DFT results

At the DFT-PBEsol level, MnAg2AuS4 (I-42m) shows a theoretical density of 6.052 g/cm^3, a mean NN distance of 2.252 Å, a cell parameter a of 5.559 Å, a length of lattice vector c of 10.58 Å, an average distance from Ag to its 4 nearest neighbors of 2.466 Å and an average distance from Au to its 4 nearest neighbors of 2.448 Å.
At the DFT-r2SCAN level, PbHg2ZnTe4 (R3m) shows a theoretical density of 6.758 g/cm^3, a mean NN distance of 2.812 Å, a cell parameter a of 4.570 Å, a length of lattice vector c of 48.27 Å and a mean bond length between the Pb site and its 4 nearest neighbours of 3.157 Å.
At the DFT-r2SCAN level, Pt2PdAu3 (P-3m1) shows a theoretical density of 18.53 g/cm^3, a mean NN distance of 2.818 Å, a cell parameter a of 5.649 Å, a length of lattice vector c of 7.053 Å, an average distance from Pd to its 12 nearest neighbors of 2.842 Å and an average distance from Au to its 12 nearest neighbors of 2.845 Å.
According to r2SCAN+D3(BJ), V3S5Se (P3m1) has a theoretical density of 4.073 g/cm^3, a mean NN distance of 2.366 Å, a cell parameter a of 3.195 Å, a length of lattice vector c of 18.08 Å and a mean bond length between the V site and its 6 nearest neighbours of 2.374 Å.
At the DFT-r2SCAN level, YAlSi2O7 (C2) shows a theoretical density of 3.927 g/cm^3, a mean NN distance of 1.697 Å, a cell parameter a of 6.526 Å, a unit-cell edge length b of 8.219 Å, a length of lattice vector c of 4.551 Å and an angle β between the conventional lattice vectors a and c of 100.2 deg.
In the lab, NaCl (halite, Fm-3m) shows a density of 2.17 g/cm³ (from specific gravity). At the DFT-r2SCAN level, NaCl (P4_2/mnm) shows a theoretical density of 1.592 g/cm^3, a mean NN distance of 2.658 Å and an average distance from Cl to its 4 nearest neighbors of 2.676 Å.
At the DFT-PBEsol level, Cd3Sn2Se2Te3 (R3m) shows a theoretical density of 6.977 g/cm^3, a mean NN distance of 2.948 Å, a cell parameter a of 4.226 Å, a length of lattice vector c of 51.49 Å and a mean bond length between the Cd site and its 6 nearest neighbours of 2.935 Å.
According to DFT-PBEsol, BaAg2Br8 (I422) has a theoretical density of 4.805 g/cm^3, a mean NN distance of 2.575 Å, a cell parameter a of 7.606 Å and an avg. 1NN shell distance (Br site) of 2.510 Å.
According to DFT-r2SCAN, Lu2S2Te (Immm) has a theoretical density of 6.387 g/cm^3, a mean NN distance of 2.731 Å, a cell parameter a of 4.080 Å, a unit-cell edge length b of 5.254 Å, a length of lattice vector c of 13.14 Å and a mean bond length between the Lu site and its 6 nearest neighbours of 2.780 Å.
According to DFT-HSE06, MgZnSi2As4 (Pc) has a theoretical density of 4.088 g/cm^3, a mean NN distance of 2.394 Å, a cell parameter a of 6.553 Å, a unit-cell edge length b of 6.823 Å, a length of lattice vector c of 10.41 Å and an angle β between the conventional lattice vectors a and c of 128.9 deg.
At the DFT-r2SCAN level, GePtO4 (Cmmm) shows a theoretical density of 9.013 g/cm^3, a mean NN distance of 1.912 Å, a cell parameter a of 6.339 Å, a unit-cell edge length b of 6.350 Å, a length of lattice vector c of 3.037 Å and a mean bond length between the Ge site and its 6 nearest neighbours of 1.906 Å.
According to DFT-r2SCAN, NaScS2 (P-3m1) has a theoretical density of 2.692 g/cm^3, a mean NN distance of 2.672 Å, a cell parameter a of 3.731 Å, a length of lattice vector c of 6.756 Å and a mean bond length between the Na site and its 6 nearest neighbours of 2.886 Å.
At the DFT-r2SCAN level, Sr2PtCoSi2 (P-4m2) shows a theoretical density of 5.616 g/cm^3, a mean NN distance of 2.632 Å, a cell parameter a of 3.946 Å, a length of lattice vector c of 9.217 Å and a mean bond length between the Pt site and its 4 nearest neighbours of 2.362 Å.
According to r2SCAN+D3(BJ), NbVMo2Se8 (Pmm2) has a theoretical density of 6.448 g/cm^3, a mean NN distance of 2.522 Å, a cell parameter a of 3.346 Å, a unit-cell edge length b of 12.79 Å, a length of lattice vector c of 5.823 Å and a mean bond length between the V site and its 6 nearest neighbours of 2.497 Å.
When ZrSe2 (hexagonal, P-3m1) is measured, the density is 5.48 g/cm³. At the DFT-r2SCAN level, ZrSe2 (Pbca) shows a theoretical density of 5.943 g/cm^3, a mean NN distance of 2.661 Å, a cell parameter a of 6.491 Å, a unit-cell edge length b of 12.69 Å, a length of lattice vector c of 6.760 Å and an avg. 1NN shell distance (Se site) of 2.764 Å.
According to DFT-r2SCAN, Pt2Pd2In (Immm) has a theoretical density of 14.94 g/cm^3, a mean NN distance of 2.763 Å, a cell parameter a of 2.893 Å, a unit-cell edge length b of 3.933 Å, a length of lattice vector c of 14.02 Å and a mean bond length between the In site and its 12 nearest neighbours of 2.840 Å.
At the DFT-HSE06 level, CdHgZn2Se4 (P-42m) shows a theoretical density of 6.056 g/cm^3, a mean NN distance of 2.529 Å, a cell parameter a of 5.902 Å, a length of lattice vector c of 5.981 Å and a mean bond length between the Se site and its 4 nearest neighbours of 2.569 Å.
At the DFT-r2SCAN level, La2YLuO6 (P2_1/c) shows a theoretical density of 7.082 g/cm^3, a mean NN distance of 2.248 Å, a cell parameter a of 5.850 Å, a unit-cell edge length b of 6.051 Å, a length of lattice vector c of 10.27 Å and an angle β between the conventional lattice vectors a and c of 124.6 deg.
In experiments on Pd2Ge (Fe2P type, P-62m), the density is 10.69 g/cm³ (X-ray density). According to DFT-r2SCAN, Pd2Ge (I4/mmm) has a theoretical density of 9.610 g/cm^3, a mean NN distance of 2.525 Å, a cell parameter a of 3.996 Å, a length of lattice vector c of 6.177 Å and a shortest interatomic distance involving Pd of 2.525 Å.
At the DFT-PBEsol level, ZrZnGe2 (P4/nmm) shows a theoretical density of 7.492 g/cm^3, a mean NN distance of 2.679 Å, a cell parameter a of 3.808 Å, a length of lattice vector c of 9.226 Å and a mean bond length between the Zn site and its 8 nearest neighbours of 2.660 Å.
At the DFT-r2SCAN level, LiNbOsSi (F-43m) shows a theoretical density of 9.563 g/cm^3, a mean NN distance of 2.618 Å, a cell parameter a of 6.046 Å and a mean bond length between the Si site and its 8 nearest neighbours of 2.618 Å.
At the DFT-r2SCAN level, TiNb2TaC3 (R3m) shows a theoretical density of 8.738 g/cm^3, a mean NN distance of 2.183 Å, a cell parameter a of 3.126 Å, a length of lattice vector c of 30.37 Å and a mean bond length between the Ta site and its 6 nearest neighbours of 2.228 Å.
According to DFT-r2SCAN, HfZr3Pd8 (Immm) has a theoretical density of 10.56 g/cm^3, a mean NN distance of 2.801 Å, a cell parameter a of 4.857 Å, a unit-cell edge length b of 8.694 Å, a length of lattice vector c of 9.709 Å and an average distance from Hf to its 10 nearest neighbors of 2.827 Å.
According to DFT-r2SCAN, LaCuGa2Al4 (P4/mmm) has a theoretical density of 5.048 g/cm^3, a mean NN distance of 2.601 Å, a cell parameter a of 4.294 Å, a length of lattice vector c of 8.026 Å and a mean bond length between the Cu site and its 8 nearest neighbours of 2.529 Å.